Computed values

rock-salt BaTe (Fm-3m), (100) surface by r2SCAN+rVV10 -> semilocal ionisation energy 4.58 eV, semilocal electron affinity 2.66 eV; vs experiment: BaTe (cubic, Fm-3m): ionisation energy = 4.8 eV (298 K, photoelectric threshold), electron affinity = 1.43 eV (298 K)
epsilon1-Cu3Ge (Pmmn), (101) surface by r2SCAN meta-GGA -> work function 4.56 eV; vs experiment: Cu3Ge (ε1, orthorhombic, Pmmn): work function = 4.47 eV (film, epitaxial on c-plane sapphire, average, calibrated against HOPG, KPFM)
CsSc16N16 (I-42m) by r2SCAN meta-GGA -> density 3.94 g/cm³, energy above competing phases 46 meV/atom, cohesive energy 6.36 eV/atom, states at Fermi level 0.07 per eV per atom
Pb2ZrO6 (P42/mnm) by r2SCAN meta-GGA -> density 8.12 g/cm³, energy above competing phases 46 meV/atom, cohesive energy 5.00 eV/atom
NdWN3 (#161) by MS2 (remark: 4f moments left out) -> net moment 0.00 μB/atom
Ru4GeSi5 (#29) by HSE06 hybrid DFT -> net moment 0.00 μB/atom
MgZrAs2 (#164), (01-12)-oriented surface by r2SCAN meta-GGA -> work function 4.35 eV
HgSe (#6) by r2SCAN+rVV10 -> energy of formation -0.17 eV/atom; vs experiment: HgSe (sphalerite, F-43m): formation enthalpy = -58.6 kJ/mol
LuGe (#63) by r2SCAN meta-GGA -> shear modulus 61 GPa, Young's modulus 149 GPa
Tm3Ni6Zn2 (Im-3m) by r2SCAN meta-GGA -> energy of formation -0.48 eV/atom
Ti3MoC4 (P63/mmc) by r2SCAN meta-GGA -> net moment 0.00 μB/atom
GeNb2Te4 (#14) by r2SCAN+rVV10 -> volume 26.6 Å³/atom
AgMo7Te3Se11 (R3) by r2SCAN+rVV10 -> energy of formation -0.53 eV/atom
ZrCu4Cd (#216), (111)-oriented surface by r2SCAN meta-GGA (remark: on the Cd side of (111), C next to Zr, H to Cu and Zr) -> barrier to splitting gaseous CH4 in r2SCAN 1.29 eV, transition-state energy for splitting CH4 in r2SCAN 1.29 eV
Nb15TcC16 (#229), temperature: 300 by self-consistent phonons (a learned potential corrected by r2SCAN, on DFT's structure as the potential relaxed it when warm) -> lowest static frequency in the superlattice at 300 K by SCPH in a potential corrected to r2SCAN 64 cm⁻¹, static frequency of the softest mode that doubles the cell at 300 K by SCPH in a potential corrected to r2SCAN 64 cm⁻¹, static frequency of the lowest optical mode at Γ at 300 K by SCPH in a potential corrected to r2SCAN 75 cm⁻¹, anharmonicity σ, with zero-point motion, at 300 K by SCPH in a potential corrected to r2SCAN 0.26, volume at 300 K by SCPH in a potential corrected to r2SCAN 11.28 Å³ per atom, vibrational free energy at 300 K by SCPH in a potential corrected to r2SCAN 42.4 meV per atom
Ti3Mo2GeC4 (#194) by DFT (PBEsol) -> shear modulus 142 GPa, Young's modulus 357 GPa
Ni16CrSi7O32 (#215) by r2SCAN+U -> density 5.35 g/cm³, energy above competing phases 5 meV/atom
WFePt2 (#123) by r2SCAN meta-GGA -> largest atomic moment 2.99 μB, magnetisation 0.00 T, size of the spin polarisation at Fermi level 0.00 %, lead of parallel spins over the best other order -200 meV per magnetic atom
TlScGeS4 (P21) by r2SCAN meta-GGA -> calculated band gap 2.04 eV
TaSbO5 (Cc) by r2SCAN+rVV10 -> energy of formation -2.33 eV/atom
PbTa7O19 (C2) by r2SCAN meta-GGA -> bulk modulus 191 GPa
ErWO4Cl (#12) by r2SCAN meta-GGA -> energy of formation -2.85 eV/atom
Ca4Sb3 (#220), (100)-oriented surface by r2SCAN meta-GGA -> surface energy 0.55 J/m2
Fe8B2Sb (P422) by r2SCAN meta-GGA -> net moment 1.83 μB/atom